{"compound": "HfVGe2", "space_group": "P4/mmm", "method": "GGA-PBEsol", "remark": "not the ground state", "elastic tensor component C12 [GPa]": 160.4, "elastic tensor component C13 [GPa]": 32.97, "elastic tensor component C33 [GPa]": 285.5, "elastic tensor component C44 [GPa]": 11.72, "maximum spin magnetic moment on a single atom [μ_B]": 0.566, "direction-averaged ω_p [eV]": 3.325}